Computed values

crystal  system  method  remark  ⁷¹Ga quadrupole coupling C_Q (eQV_zz/h) [MHz]  electric field gradient asymmetry parameter
a-InGaZnO$_{4}$ obtained at a quenching rate of 3 K ps⁻¹  Ga atom (bonded to 5 O; 3.91 Å from the defect) at interstitial H (charge -1; as H on metal; nearest metals Zn at 1.7 Å, Zn at 1.9 Å, In at 2.2 Å, Ga at 2.7 Å and Ga at 3.1 Å)  r²SCAN  such values missed their lab check; a learned potential made the glass; usually not the lowest form at this charge; includes a lasting rearrangement of the glass  -16.8  0.48